Computed values

When a free-standing (001) film of 2 cation layers cut from polar orthorhombic (Pca21) Hf0.5Zr0.5O2 (polar axis c, Hf and Zr in alternate planes, with 1 × (F⁻ added on the positive face and O replaced by F on the negative face) per 26 Å² cell) is calculated with r2SCAN on r2SCAN+rVV10 geometries (remark: not checked against measurements), the ΔE_bulk of the parent phase relative to the m-phase (P21/c) is 55.3 meV per cation. We ran RPBE//rev-vdW-DF2 on a (100) slab of TiSi (titanium monosilicide) [Pnma, #62] (outer planes as cut: Ti/Si/Si/Ti at depths of 0.0/0.9/1.4/2.3 Å, axes: 6.5 × 3.6 × 5.0 Å) (remark: not checked against measurements) and found that its WF is 2.83 eV. We ran r2SCAN on an O vacancy near the interface of amorphous ZrO2 on amorphous SiO2 (3.1 Å into the amorphous SiO2 from interface 1, at a site bonded to 2 Si) (remark: one site in one model; shallow levels aren't counted) and found that its stable charge state at the VBM of amorphous ZrO2 is 2 e and its stable charge state at the CBM of amorphous ZrO2 is 0.00 e. When a complex of a N-for-O substitution and interstitial H in m-zirconium(IV) oxide (charge -1, spin 1/2, on the O site with 3 Zr at a mean 2.09 Å, about C1 symmetry, nucleus: Zr with 7 O at 2.09 to 2.27 Å, 3.3 Å from the atom with the most spin) is calculated with PBEsol on HSE06 geometries (remark: this charge is never the stable one), the atomic spin population (Voronoi partitioning) is 0.137 electrons. We ran DLPNO-CCSD(T)/CBS//B3LYP-D4 plus ωB97M-V/SMD solvation on the aqueous cleavage of the Si-O bond of Si(OH)3-OSiH3 (a cluster model of SiO2) by HCl (3 further explicit waters, etchant at 1 mol/L, its parts already together, an alternative to the lowest path found, direct path with no adduct) (remark: this method missed its lab check) and found that its free energy of activation ΔG_act (25 °C, max. rise from reactants or any prior minimum) is 90.9 kJ mol⁻¹. We ran RPBE on rescaled r2SCAN geometries on a freestanding (111) thin film (t = 2.3 nm) of Al (aluminium) [Fm-3m, #225] (10-layer slab at 300 K, current in the [1-21] direction) (remark: not checked against measurements) and found that its ballistic conductance per unit width G/W is 34.6 G₀/nm, its ballistic conductance normalised to cross-sectional area is 1.14 ×10¹⁵ S/m², its bulk-normalized ballistic conductance per area is 0.771 and its electrical conductivity normalized to the bulk value for the same constant relaxation time is 0.645. When the CH3C/C54-TiSi2(131) adlayer (Si/Ti-terminated substrate, axes a < b < c) (slab area 1.11 × 10⁻¹⁴ cm² per cell) is calculated with rev-vdW-DF2, the Φ at 8.1 adsorbates per nm² is 3.53 eV, the q_Bader per adsorbate (average, 8.1 nm⁻²) is -1.62 e, the Φ at 9.0 adsorbates per nm² is 3.57 eV, the q_Bader per adsorbate (average, 9.0 nm⁻²) is -1.61 e, the Φ at 10.0 adsorbates per nm² is 3.51 eV and the q_Bader per adsorbate (average, 10.0 nm⁻²) is -1.63 e. When the precursor complex in the gas-phase ligand metathesis of SiHCl3 with AlI3 giving SiCl3I and AlHI2 (S = 0) is calculated with ωB97X-D3(BJ), the scissile Si–H bond distance is 1.46 Å, the Si-H Mayer bond order (bond broken by the reaction) is 0.93, the scissile Al–I bond distance is 2.46 Å, the Al-I Mayer bond order (bond broken by the reaction) is 1.18, the r(Si–I) for the bond made in the reaction is 3.85 Å and the MBO of the Si–I bond that forms in the reaction is 0.04. When homolytic cleavage of the Cl–F bond in gaseous ClF is calculated with ωB97M-V//ωB97X-D3(BJ) (remark: not checked against measurements), the bond dissociation energy D_0 is 2.65 eV. We ran PBEsol + Boltzmann transport with a constant mean free path on ZrB12 [Fm-3m] (r2SCAN structure) (remark: the same calculation in r2SCAN missed its lab check) and found that its ordinary RH at 295 K (low-field limit, negative if electron-like) is -2.30 ×10⁻¹⁰ m³/C. When the O vacancy in θ-aluminum(III) oxide [C2/m, #12] (charge -1, spin 1/2, on the O site with 3 Al at a mean 1.79 Å, about Cs symmetry, nucleus: O with 3 Al at 1.75 to 1.87 Å, 5.73 Å from the atom with the most spin) is calculated with HSE06, the ¹⁷O A-tensor eigenvalue of smallest magnitude is -13.8 MHz, the intermediate-magnitude principal value of the ¹⁷O hyperfine tensor is -13.8 MHz, the ¹⁷O A-tensor eigenvalue of largest magnitude is -19.6 MHz and the core-polarization contribution to the ¹⁷O isotropic hyperfine coupling constant is 1.17 MHz. When the aqueous cleavage of the Ge-N bond of Ge(OH)3-NHGeH3 (a cluster model of germanium oxynitride) by HF with H3O⁺ (associative reaction path, 1 M etchant as a preformed complex, 3 added explicit waters) is calculated with ωB97M-V/SMD//B3LYP-D4 (remark: this method missed its lab check), the free energy of activation ΔG_act (25 °C, max. rise from reactants or any prior minimum) is 56.3 kJ mol⁻¹ and the log₁₀(k_TST/s⁻¹) per bond (25 °C, [preassociated etchant] = 1 M) is 2.9.